Computed values

With HSE06, we obtain for InGaTe2 [Cm] a density of 5.657 g/cm³, a mean distance to the nearest neighbour of 2.769 Å, a lattice constant a of 6.895 Å, a lattice constant b of 12.58 Å, a lattice constant c of 6.861 Å and a β of the conventional cell of 119.8 °.
With LDA, we obtain for YTiPt [P4/nmm] (on the lattice of YScPt) a density of states within about 0.2 eV of the Fermi level of 1.048 states/eV per atom.
Calculations on Li2YRhO4 [P2/m] with PBEsol yield a calculated smallest direct gap of 1.285 eV.
With rev-vdW-DF2, we obtain for MoSn3S6Se2 [C2/m] a formation energy of -0.4 eV per atom.